DFT results

Co1 K1 O6 Te1 [P312]; r²SCAN+U; per-atom electron population of the occupied Te(5p) states: 1.2; occupied Te 5p band centre relative to the VBM: -4.90 eV; per-atom electron population of the occupied O(2p) states: 4.9; occupied O 2p band centre relative to the VBM: -2.26 eV
Br7 H18 N6 Ru2 Zn1 [P2_1/m]; r²SCAN+rVV10; per-atom electron population of the occupied H(1s) states: 0.5; occupied H 1s band centre relative to the VBM: -8.20 eV; per-atom electron population of the occupied Br(4p) states: 5.5; occupied Br 4p band centre relative to the VBM: -2.82 eV
Cu1 Mg1 [Pm-3m]; DFT-r2SCAN; per-atom electron population of the occupied Cu(3d) states: 9.9; mean energy of the filled copper 3d states measured from the Fermi level: -3.18 eV
As1 Sn1 Te3 [R3m]; r²SCAN+rVV10; per-atom electron population of the occupied As(4p) states: 3.0; mean energy of the filled arsenic 4p states measured from the Fermi level: -4.04 eV; per-atom electron population of the occupied Te(5s) states: 1.8; mean energy of the filled tellurium 5s states measured from the Fermi level: -11.10 eV; per-atom electron population of the occupied Te(5p) states: 4.1; mean energy of the filled tellurium 5p states measured from the Fermi level: -2.68 eV
F4 La1 Rb1 [P4/mmm]; DFT-r2SCAN; per-atom electron population of the occupied F(2p) states: 5.6; occupied F 2p band centre relative to the VBM: -1.01 eV
BaScZn2 [P4/mmm]; DFT-r2SCAN; per-atom electron population of the occupied Ba(5p) states: 6.0; mean energy of the filled barium 5p states measured from the Fermi level: -14.09 eV; per-atom electron population of the occupied Sc(3d) states: 2.2; mean energy of the filled scandium 3d states measured from the Fermi level: -1.37 eV; per-atom electron population of the occupied Zn(3d) states: 10; mean energy of the filled zinc 3d states measured from the Fermi level: -7.17 eV
Ca2 In3 Y2 [R-3m]; DFT-r2SCAN; per-atom electron population of the occupied Y(4d) states: 2.0; mean energy of the filled yttrium 4d states measured from the Fermi level: -1.87 eV; per-atom electron population of the occupied In(5s) states: 1.3; mean energy of the filled indium 5s states measured from the Fermi level: -5.59 eV; per-atom electron population of the occupied In(5p) states: 2.7; mean energy of the filled indium 5p states measured from the Fermi level: -1.66 eV
Bi1 C4 N4 Rb1 S4 [P2_12_12]; DFT-r2SCAN; per-atom electron population of the occupied C(2p) states: 2.1; occupied C 2p band centre relative to the VBM: -3.95 eV; per-atom electron population of the occupied N(2p) states: 3.8; occupied N 2p band centre relative to the VBM: -3.33 eV; per-atom electron population of the occupied S(3p) states: 4.2; occupied S 3p band centre relative to the VBM: -1.89 eV